formula, space group, system, method, remark, net spin magnetic moment m_s at defect charge 0 [Bohr magnetons]
monoclinic ZrO2, "P21/c, No. 14", V_Zr, HSE06, the host may rearrange around v_Zr(0); v_Zr can rearrange into a lower defect, 0